According to r²SCAN, TaNbO4I2 in Pm has a volume per atom of 19.8 Å^3/atom.
At the r2SCAN+rVV10 level, bytízite (Cu$_3$SbSe$_3$) shows a calculated min. direct gap of 0.87 eV.
According to r²SCAN, alpha-B$_2$O$_3$ in P3$_1$21 (without spin polarization) has a calculated min. direct gap of 7.59 eV.
According to r2SCAN+rVV10, monoclinic CsRhO$_2$ in C2/m has a ρ of 4.89 g/cm^3, an energy of cohesion of 4.21 eV per atom and a density of states at the Fermi level of 0.063 per eV per atom.